- amorphous SiO2 with 4.1 OH per nm², reaction O-H* + WF6 → O-WF5* + HF at a full inhibitor layer of acetic acid (bound by AcOH + OH* → C2H3O2* + H2O; 3.4 per nm²), 1.45 nm² cell: ωB97M-V//r2SCAN+rVV10 (remark: not checked against measurements; one patch of a glass that a learned potential made; the slab has a lower form) transition-state energy (relative to the separated reactants) 1.55 eV, activation barrier (from the adsorbed state) 1.98 eV, shift of the transition-state energy by the inhibitor (inhibited less uninhibited surface, each at its best site) 1.45 eV, reaction energy (from the separated reactants to the adsorbed products) 0.57 eV, reaction energy (from the separated reactants to the separated products) 0.86 eV
- amorphous Si3N4 with 4.3 NH2 and 4.3 NH per nm², reaction N-H* + HfCl4 → N-HfCl3* + HCl at a full inhibitor layer of methanesulfonic acid (bound by MeSO3H + NH2* → CH3SO3* + NH3; 3.4 per nm²), 1.16 nm² cell: ωB97M-V//r2SCAN+rVV10 (remark: not checked against measurements; its edge-sharing tetrahedra may be unusually reactive; one patch of a glass that a learned potential made; the slab has a lower form) transition-state energy (relative to the separated reactants) 0.60 eV, activation barrier (from the adsorbed state) 2.20 eV, shift of the transition-state energy by the inhibitor (inhibited less uninhibited surface, each at its best site) 1.93 eV, reaction energy (from the separated reactants to the adsorbed products) -0.60 eV, reaction energy (from the separated reactants to the separated products) -0.35 eV